Cu₂Al₃ [P-3m1] (under biaxial strain of +1.6% in the (0001) plane) was studied in r²SCAN (remark: without LO-TO splitting), where its highest phonon wavenumber at q = 0 (without LO–TO splitting) equals 360 1/cm.
Within PET-MAD-S 1.6 (machine-learned potential), K₄ClBr₃ [Cmmm] (remark: without LO-TO splitting) is found to have a highest phonon wavenumber at q = 0 (without LO–TO splitting) of 158 1/cm.
Within SevenNet-0 (machine-learned potential), YPbPS [P4/mmm] (under biaxial strain of +2.4% in the (001) plane) (remark: without LO-TO splitting) is found to have a highest phonon wavenumber at q = 0 (without LO–TO splitting) of 207 1/cm.
InGa₄N₅ [R3m] was studied in PET-OMat-S (machine-learned potential) (remark: without LO-TO splitting), where its highest phonon wavenumber at q = 0 (without LO–TO splitting) equals 688 1/cm.